1. CuKF5 in P21, metal: K, role: cathode: r²SCAN average potential for potassium uptake down to 1.5 V 4.01 V, potassium storage capacity with a lower cutoff voltage of 1.5 V 542 mAh/g, ΔV/V (K half-cell, discharged to 1.5 V) 110 %
2. KAgF2 in I41/amd, metal: K, role: cathode: r²SCAN average potential for potassium uptake down to 1.5 V 3.53 V, potassium storage capacity with a lower cutoff voltage of 1.5 V 145 mAh/g, ΔV/V (K half-cell, discharged to 1.5 V) 38 %